Relaxed structures from a DFT study of interstitial Hf at the perfect screw dislocation in Si (Fd-3m)

They can include metastable forms and reference structures, such as a clean host or a free molecule. Learned potentials proposed many of the starting structures, and made any amorphous part.

The defect in the dipole's cell (HfSi576, charge +1, net moment 1 μB), relaxed in r2SCAN:
577
Lattice="20.3435 -18.8596 1.9249 19.8426 18.8596 -1.9245 0 0 15.3992" pbc="T T T"
Si 28.877 9.835 -0.904
Si 26.641 6.732 -0.666
Si 13.28 8.962 -0.703
Si 26.647 9.082 -0.689
Si 13.276 6.607 -0.631
Si 15.502 9.759 -0.562
Si 24.408 13.015 -0.563
Si 17.761 5.871 -0.457
Si 24.428 5.926 -0.486
Si 19.97 9.036 -0.49
Si 22.19 9.845 -0.517
Si 15.506 12.114 -0.547
Si 22.187 12.203 -0.485
Si 17.72 12.926 -0.467
Si 24.436 3.57 -0.356
Si 19.978 6.68 -0.434
Si 17.703 15.282 -0.359
Si 22.227 2.761 -0.276
Si 17.789 3.518 -0.312
Si 19.914 16.098 -0.321
Si 19.851 18.449 -0.089
Si 13.57 -0.451 0.049
Si 26.68 -0.374 0.044
Si 15.735 0.363 -0.026
Si 34.605 3.53 -0.009
Si 5.597 0.446 0.067
Si 30.932 3.66 0.136
Si 5.487 2.789 0.339
Si 24.645 -3.507 0.398
Si 13.502 -2.809 0.362
Si 28.806 0.514 0.356
Si 26.867 -2.701 0.539
Si 11.317 -3.695 0.649
Si 7.719 3.511 0.595
Si 11.3 -6.013 0.732
Si 7.709 5.885 0.691
Si 29.133 -6.672 0.824
Si 9.924 6.654 1.041
Si 29.95 6.825 1.039
Si 9.922 9.018 0.958
Si 29.979 9.148 1.021
Si 9.047 -6.668 1.067
Si 31.348 -5.905 1.151
Si 31.309 -3.525 1.222
Si 12.157 9.764 1.174
Si 12.206 2.678 1.345
Si 14.408 5.842 1.341
Si 27.721 6.034 1.274
Si 25.535 9.862 1.277
Si 25.54 12.224 1.316
Si 14.371 12.922 1.345
Si 33.555 -2.862 1.42
Si 6.762 -2.656 1.378
Si 27.573 3.712 1.419
Si 16.632 6.637 1.441
Si 23.313 6.71 1.444
Si 16.627 8.992 1.379
Si 23.312 9.067 1.394
Si 18.845 9.801 1.43
Si 4.545 -3.482 1.492
Si 14.426 3.485 1.493
Si 21.098 5.901 1.501
Si 18.84 12.156 1.454
Si 21.056 12.965 1.458
Si 10.288 -0.545 1.599
Si 33.468 -0.534 1.585
Si 18.912 2.731 1.648
Si 25.445 2.789 1.625
Si 21.121 3.545 1.639
Si 21.034 15.319 1.578
Si 35.712 0.331 1.781
Hf 33.055 1.989 1.779
Si 23.329 -0.392 1.936
Si 2.197 0.415 1.879
Si 12.407 0.356 1.883
Si 18.989 0.382 1.912
Si 25.492 0.425 1.874
Si 16.782 -0.431 1.958
Si 6.681 -0.332 2.014
Si 19.175 -16.139 2.121
Si 35.589 2.693 2.069
Si 21.38 -15.307 2.176
Si 21.274 -3.545 2.211
Si 16.832 -2.783 2.187
Si 21.346 -12.951 2.314
Si 19.085 -6.7 2.336
Si 21.304 -5.897 2.345
Si 14.619 -3.583 2.292
Si 23.484 -2.732 2.259
Si 4.365 3.577 2.266
Si 14.674 -13.011 2.448
Si 16.896 -12.211 2.351
Si 23.565 -12.147 2.394
Si 16.873 -9.853 2.419
Si 23.563 -9.789 2.431
Si 19.096 -9.055 2.372
Si 14.63 -5.936 2.424
Si 25.788 -6.626 2.507
Si 10.153 -2.766 2.516
Si 12.397 -9.068 2.646
Si 25.783 -8.982 2.568
Si 12.414 -6.723 2.645
Si 28.038 -3.487 2.579
Si 8.819 2.872 2.641
Si 30.912 3.685 2.626
Si 28.025 -5.858 2.692
Si 8.714 0.568 2.921
Si 28.78 0.578 2.866
Si 31.101 6.005 2.881
Si 11.059 5.85 3.034
Si 28.856 9.902 2.992
Si 32.499 -6.742 3.078
Si 7.928 -5.852 3.059
Si 13.275 8.997 3.148
Si 7.944 -3.486 3.157
Si 30.251 -2.751 3.191
Si 28.767 2.886 3.226
Si 11.066 3.484 3.177
Si 13.283 6.634 3.222
Si 26.624 6.754 3.24
Si 26.638 9.108 3.2
Si 15.502 9.78 3.276
Si 22.189 9.838 3.331
Si 15.495 12.138 3.283
Si 24.407 13.003 3.277
Si 34.701 -3.57 3.377
Si 17.757 5.861 3.39
Si 24.412 5.942 3.382
Si 19.974 6.673 3.414
Si 19.97 9.029 3.356
Si 22.187 12.194 3.36
Si 17.714 12.942 3.374
Si 36.915 -2.774 3.487
Si 3.399 -2.718 3.469
Si 15.566 2.697 3.476
Si 17.783 3.507 3.536
Si 24.387 3.588 3.543
Si 17.696 15.301 3.479
Si 19.909 16.107 3.525
Si 22.2 2.764 3.608
Si 36.854 -0.416 3.707
Si 3.248 -0.378 3.791
Si 26.753 -0.34 3.754
Si 15.608 0.356 3.833
Si 22.284 0.412 3.85
Si 39.069 0.384 3.775
Si 19.838 18.459 3.771
Si 13.382 -0.456 3.932
Si 20.097 -0.407 3.868
Si 5.411 0.439 3.881
Si 32.446 0.491 3.927
Si 17.993 -15.323 4.042
Si 22.5 -16.096 4.071
Si 17.948 -3.57 4.128
Si 20.159 -2.758 4.107
Si 30.376 -0.53 4.14
Si 34.394 3.52 4.142
Si 20.222 -12.182 4.249
Si 24.631 -3.492 4.245
Si 13.491 -2.798 4.212
Si 5.483 2.797 4.185
Si 17.989 -12.971 4.263
Si 24.686 -12.93 4.32
Si 20.212 -9.824 4.299
Si 22.437 -9.021 4.342
Si 15.751 -6.721 4.335
Si 22.432 -6.662 4.295
Si 17.97 -5.924 4.256
Si 13.52 -12.229 4.44
Si 15.75 -9.078 4.363
Si 24.656 -5.854 4.389
Si 26.851 -2.67 4.364
Si 26.909 -12.149 4.494
Si 13.528 -9.873 4.511
Si 26.908 -9.794 4.508
Si 11.257 -3.513 4.465
Si 32.167 2.736 4.486
Si 7.664 3.688 4.479
Si 11.259 -5.884 4.573
Si 7.67 6.006 4.556
Si 29.144 -6.683 4.679
Si 29.137 -9.042 4.754
Si 9.927 9.024 4.808
Si 9.922 6.667 4.885
Si 29.972 6.748 4.851
Si 29.995 9.092 4.851
Si 9.033 -6.612 4.951
Si 31.396 -6.013 4.991
Si 12.157 9.773 5.048
Si 31.403 -3.691 5.054
Si 27.769 5.923 5.118
Si 25.515 9.892 5.14
Si 6.775 -2.692 5.2
Si 12.22 2.649 5.224
Si 14.409 5.831 5.188
Si 16.628 8.992 5.216
Si 25.522 12.243 5.179
Si 14.383 12.905 5.201
Si 4.554 -3.5 5.329
Si 33.586 -2.79 5.303
Si 14.438 3.469 5.348
Si 27.736 3.55 5.251
Si 16.633 6.635 5.287
Si 23.301 6.718 5.308
Si 23.302 9.074 5.254
Si 18.848 9.802 5.274
Si 18.844 12.16 5.292
Si 21.064 12.969 5.302
Si 8.697 0.534 5.44
Si 21.088 5.906 5.358
Si 21.046 15.326 5.415
Si 18.895 2.733 5.507
Si 25.529 2.791 5.456
Si 21.098 3.552 5.509
Si 6.577 -0.368 5.716
Si 33.672 -0.429 5.652
Si 18.968 0.382 5.742
Si 25.671 0.444 5.695
Si 35.834 0.366 5.696
Si 16.778 -0.435 5.763
Si 23.451 -0.377 5.781
Si 2.202 0.415 5.767
Si 19.118 -16.128 5.949
Si 12.304 0.326 5.879
Si 21.348 -15.312 5.994
Si 16.824 -2.784 6.029
Si 35.626 2.703 5.971
Si 14.613 -3.589 6.138
Si 21.284 -3.534 6.065
Si 23.5 -2.72 6.117
Si 4.359 3.575 6.104
Si 21.347 -12.959 6.16
Si 16.857 -12.211 6.218
Si 23.568 -12.157 6.241
Si 19.089 -9.053 6.226
Si 19.087 -6.696 6.19
Si 21.308 -5.89 6.198
Si 14.622 -12.991 6.329
Si 16.863 -9.851 6.274
Si 23.56 -9.8 6.279
Si 25.781 -6.656 6.35
Si 14.629 -5.942 6.266
Si 8.829 2.756 6.344
Si 25.788 -9.018 6.411
Si 12.404 -6.716 6.447
Si 28.003 -3.504 6.399
Si 12.397 -9.072 6.468
Si 28.006 -5.871 6.534
Si 10.163 -2.875 6.513
Si 31.04 3.61 6.544
Si 30.357 -0.573 6.653
Si 31.115 5.948 6.697
Si 10.268 -0.57 6.782
Si 28.877 9.848 6.833
Si 7.906 -5.833 6.94
Si 30.253 -2.884 6.905
Si 11.041 5.845 6.876
Si 32.502 -6.732 6.972
Si 11.033 3.478 6.998
Si 26.638 6.746 7.044
Si 13.282 8.961 6.992
Si 26.645 9.094 7.021
Si 7.912 -3.475 7.05
Si 13.278 6.607 7.066
Si 15.505 9.756 7.122
Si 15.512 12.108 7.126
Si 24.406 13.017 7.145
Si 34.719 -3.601 7.214
Si 28.874 2.799 7.171
Si 17.762 5.874 7.245
Si 24.428 5.933 7.223
Si 19.97 9.038 7.211
Si 22.189 9.847 7.19
Si 22.185 12.206 7.217
Si 17.726 12.92 7.222
Si 36.928 -2.791 7.348
Si 3.42 -2.72 7.308
Si 15.58 2.705 7.341
Si 19.979 6.682 7.272
Si 17.717 15.274 7.322
Si 22.232 2.767 7.447
Si 17.789 3.521 7.4
Si 24.44 3.579 7.38
Si 19.925 16.096 7.369
Si 32.402 0.329 7.509
Si 3.382 -0.375 7.644
Si 36.903 -0.441 7.595
Si 39.086 0.384 7.649
Si 19.879 18.448 7.594
Si 20.08 -0.404 7.698
Si 26.664 -0.365 7.728
Si 15.737 0.364 7.677
Si 22.285 0.413 7.659
Si 13.572 -0.451 7.752
Si 5.605 0.441 7.76
Si 22.488 -16.091 7.902
Si 18.006 -15.332 7.906
Si 17.942 -3.562 7.975
Si 20.153 -2.754 7.954
Si 28.784 0.551 7.994
Si 5.493 2.786 8.023
Si 34.524 3.482 7.987
Si 18.003 -12.982 8.102
Si 20.224 -12.178 8.092
Si 20.217 -9.823 8.146
Si 22.434 -6.664 8.143
Si 17.964 -5.918 8.106
Si 24.642 -3.505 8.096
Si 13.504 -2.808 8.064
Si 24.688 -12.931 8.176
Si 15.747 -9.07 8.22
Si 22.439 -9.02 8.188
Si 15.744 -6.715 8.188
Si 24.657 -5.864 8.235
Si 26.864 -2.695 8.234
Si 32.312 2.65 8.22
Si 13.511 -12.196 8.313
Si 7.722 3.509 8.286
Si 26.903 -12.131 8.39
Si 13.517 -9.838 8.371
Si 26.904 -9.781 8.384
Si 11.302 -6.012 8.439
Si 11.318 -3.694 8.353
Si 7.71 5.882 8.388
Si 29.14 -6.678 8.522
Si 29.14 -9.04 8.604
Si 9.924 6.649 8.739
Si 30.009 6.697 8.705
Si 9.921 9.011 8.657
Si 30.018 9.053 8.71
Si 9.047 -6.659 8.791
Si 31.359 -5.918 8.853
Si 31.361 -3.548 8.93
Si 12.157 9.75 8.874
Si 12.201 2.678 9.046
Si 14.406 5.843 9.041
Si 27.758 6.02 8.955
Si 25.541 9.858 8.99
Si 25.54 12.223 9.025
Si 14.392 12.863 9.038
Si 33.604 -2.849 9.142
Si 6.762 -2.659 9.089
Si 27.765 3.703 9.071
Si 16.629 6.64 9.14
Si 16.623 8.994 9.074
Si 23.315 9.067 9.103
Si 18.843 9.8 9.129
Si 4.542 -3.48 9.195
Si 14.42 3.485 9.195
Si 21.105 5.903 9.209
Si 23.324 6.709 9.158
Si 18.838 12.154 9.151
Si 21.053 12.966 9.159
Si 10.286 -0.546 9.303
Si 25.58 2.797 9.304
Si 21.031 15.319 9.277
Si 33.531 -0.515 9.385
Si 18.922 2.735 9.36
Si 21.137 3.547 9.361
Si 35.742 0.34 9.515
Si 23.34 -0.381 9.637
Si 2.218 0.415 9.568
Si 12.405 0.355 9.584
Si 18.991 0.384 9.618
Si 25.507 0.435 9.573
Si 16.783 -0.431 9.661
Si 6.678 -0.334 9.718
Si 19.184 -16.122 9.778
Si 21.387 -15.301 9.838
Si 35.765 2.692 9.78
Si 21.278 -3.54 9.91
Si 16.832 -2.783 9.889
Si 4.377 3.577 9.947
Si 21.348 -12.949 10.006
Si 19.087 -6.698 10.036
Si 21.305 -5.894 10.045
Si 14.619 -3.585 9.995
Si 23.488 -2.725 9.957
Si 16.88 -12.215 10.059
Si 23.566 -12.146 10.088
Si 16.873 -9.857 10.121
Si 23.563 -9.789 10.127
Si 19.095 -9.055 10.074
Si 14.63 -5.939 10.127
Si 14.658 -13.02 10.161
Si 25.787 -6.63 10.204
Si 10.151 -2.767 10.22
Si 25.783 -8.985 10.265
Si 28.038 -3.501 10.267
Si 8.81 2.871 10.341
Si 12.409 -9.078 10.354
Si 12.414 -6.731 10.35
Si 28.024 -5.869 10.386
Si 31.209 3.459 10.392
Si 28.805 0.565 10.505
Si 31.175 5.826 10.537
Si 8.71 0.567 10.625
Si 11.055 5.848 10.735
Si 28.901 9.812 10.697
Si 32.506 -6.761 10.778
Si 7.933 -5.863 10.782
Si 7.944 -3.491 10.872
Si 30.257 -2.789 10.87
Si 28.956 2.854 10.897
Si 11.057 3.482 10.877
Si 13.28 6.63 10.924
Si 26.669 6.721 10.94
Si 13.273 8.991 10.852
Si 26.661 9.078 10.899
Si 34.748 -3.657 11.044
Si 15.503 9.763 10.983
Si 22.186 9.84 11.032
Si 15.502 12.114 10.992
Si 24.403 13.004 10.98
Si 17.754 5.865 11.091
Si 24.448 5.929 11.084
Si 19.972 6.675 11.115
Si 19.966 9.031 11.058
Si 22.183 12.196 11.063
Si 17.718 12.923 11.08
Si 36.946 -2.817 11.182
Si 3.395 -2.716 11.172
Si 15.56 2.696 11.176
Si 17.775 3.51 11.236
Si 24.494 3.575 11.239
Si 17.703 15.276 11.185
Si 19.91 16.098 11.232
Si 22.271 2.766 11.309
Si 36.93 -0.465 11.375
Si 26.781 -0.342 11.437
Si 32.58 0.233 11.406
Si 3.246 -0.376 11.494
Si 15.605 0.355 11.534
Si 39.123 0.371 11.469
Si 19.845 18.447 11.482
Si 13.379 -0.459 11.633
Si 20.108 -0.403 11.57
Si 5.409 0.441 11.584
Si 22.301 0.414 11.554
Si 22.52 -16.094 11.739
Si 18.107 -15.337 11.737
Si 17.953 -3.569 11.828
Si 20.165 -2.755 11.808
Si 30.408 -0.563 11.751
Si 34.727 3.489 11.755
Si 20.233 -12.174 11.946
Si 24.637 -3.489 11.939
Si 13.488 -2.803 11.913
Si 5.471 2.798 11.886
Si 18.016 -12.986 11.952
Si 24.689 -12.93 12.013
Si 20.222 -9.818 11.998
Si 22.444 -9.015 12.039
Si 15.754 -6.725 12.037
Si 22.437 -6.657 11.993
Si 17.973 -5.923 11.956
Si 32.631 2.516 11.994
Si 15.757 -9.082 12.068
Si 24.66 -5.851 12.087
Si 26.857 -2.672 12.051
Si 13.543 -12.243 12.152
Si 26.91 -12.151 12.19
Si 13.54 -9.888 12.222
Si 26.907 -9.798 12.206
Si 11.255 -3.521 12.166
Si 7.655 3.687 12.18
Si 11.261 -5.895 12.274
Si 7.666 6.005 12.256
Si 29.139 -6.694 12.375
Si 29.135 -9.05 12.452
Si 9.923 9.021 12.51
Si 30.056 6.56 12.587
Si 9.918 6.664 12.586
Si 30.039 8.962 12.563
Si 9.053 -6.673 12.652
Si 31.391 -6.037 12.687
Si 31.405 -3.72 12.742
Si 27.81 5.881 12.828
Si 12.152 9.768 12.752
Si 25.523 9.879 12.829
Si 6.769 -2.687 12.902
Si 12.212 2.649 12.923
Si 14.406 5.83 12.889
Si 16.625 8.992 12.928
Si 23.307 9.068 12.947
Si 25.526 12.233 12.872
Si 14.385 12.868 12.918
Si 4.549 -3.498 13.032
Si 33.636 -2.941 12.97
Si 14.431 3.468 13.047
Si 27.905 3.516 12.972
Si 16.629 6.635 12.991
Si 23.31 6.711 12.996
Si 18.845 9.8 12.98
Si 18.842 12.157 13.002
Si 21.06 12.969 13.007
Si 8.692 0.535 13.144
Si 21.093 5.904 13.051
Si 21.041 15.325 13.125
Si 33.769 -0.625 13.186
Si 18.902 2.732 13.193
Si 25.645 2.78 13.17
Si 21.111 3.549 13.186
Si 35.886 0.313 13.34
Si 6.571 -0.364 13.421
Si 18.968 0.381 13.439
Si 25.71 0.433 13.396
Si 16.778 -0.437 13.461
Si 23.475 -0.374 13.481
Si 2.204 0.413 13.477
Si 19.241 -16.135 13.619
Si 12.301 0.326 13.577
Si 35.879 2.671 13.588
Si 21.428 -15.311 13.687
Si 16.823 -2.787 13.728
Si 14.612 -3.595 13.838
Si 21.293 -3.53 13.764
Si 23.511 -2.718 13.816
Si 4.36 3.576 13.82
Si 21.364 -12.956 13.854
Si 16.888 -12.21 13.913
Si 23.579 -12.151 13.938
Si 19.101 -9.048 13.926
Si 19.093 -6.692 13.889
Si 21.314 -5.886 13.897
Si 14.671 -13.03 14.024
Si 16.88 -9.852 13.975
Si 23.566 -9.796 13.977
Si 25.782 -6.655 14.049
Si 14.627 -5.95 13.965
Si 8.821 2.758 14.048
Si 25.792 -9.016 14.109
Si 12.402 -6.731 14.148
Si 27.996 -3.504 14.089
Si 12.401 -9.091 14.167
Si 28.006 -5.871 14.229
Si 10.161 -2.877 14.21
Si 30.313 -0.563 14.258
Si 10.266 -0.571 14.48
Si 32.615 2.496 14.451
Si 7.91 -5.846 14.619
Si 30.244 -2.872 14.57
Si 11.039 5.845 14.577
Si 31.13 5.879 14.593
Si 32.494 -6.738 14.677
Si 7.912 -3.483 14.739
Si 11.028 3.478 14.699
Si 34.729 -3.648 14.926
Si 32.449 0.173 14.916
Si 3.414 -2.718 15.014
Si 15.58 2.704 15.034
Si 36.927 -2.815 15.051
Si 28.807 2.78 15.069
Si 36.885 -0.466 15.277
Si 3.374 -0.375 15.356
Si 20.081 -0.407 15.393
Si 22.288 0.408 15.351
Si 39.068 0.369 15.356
Si 22.494 -16.094 15.627
Si 18.181 -15.332 15.581
Si 17.941 -3.566 15.673
Si 20.154 -2.757 15.651
Si 18.035 -12.984 15.795
Si 20.246 -12.172 15.79
Si 20.227 -9.818 15.846
Si 22.437 -6.662 15.844
Si 17.963 -5.922 15.804
Si 24.687 -12.929 15.879
Si 15.744 -9.082 15.916
Si 22.447 -9.017 15.888
Si 15.742 -6.724 15.887
Si 24.66 -5.864 15.935
Si 13.507 -12.233 16.014
Si 26.902 -12.129 16.092
Si 13.512 -9.861 16.067
Si 26.903 -9.779 16.086
Si 29.139 -9.036 16.305
